Computed values

## PbSnCl6 (R3, no. 146)
PBE+D3(BJ) results
electron effective mass: 1.43 electron masses

## InAl2GaO6 (R3), +3% biaxial strain in the (0001) plane
BLYP+D3(BJ) results
electron effective mass: 0.28 electron masses

## antifluorite potassium selenide
TASK results
electron effective mass: 0.42 electron masses

## K2Zn6O7 (P42/mnm, no. 136), -1.6% biaxial strain in the (001) plane
PBEsol results
electron effective mass: 0.23 electron masses

## ordered Mg2Sn0.5Si0.5O4 (P2/m, no. 10)
PBE results
electron effective mass: 0.35 electron masses

## Zr2TiO6 (P-3m1, no. 164)
LAK results
electron effective mass: 2.15 electron masses

## Cd3ZnSe2Te2 (Cm), -3% uniaxial strain along [001], other dimensions held
PBE results
electron effective mass: 0.06 electron masses

## Ga2AlAs3 (P3m1)
PBE+D3(BJ) results
electron effective mass: 0.05 electron masses

## Cs3ZnBr5 (I4/mcm, no. 140), -4.5% biaxial strain in the (001) plane
PBEsol results
electron effective mass: 0.37 electron masses

## InGaAlP3 (P3m1, no. 156)
PBEsol results
electron effective mass: 0.12 electron masses

## GaAl2P2N (Imm2)
r2SCAN results
electron effective mass: 0.26 electron masses

## 2H-silicon carbide (P63mc, no. 186), -1.5% uniaxial strain along [11-20]
GFN1-xTB (tight binding) results
electron effective mass: 0.55 electron masses
measured: unstrained SiC (α, P63mc): electron mass = 0.62 m_e (weighted average over directions)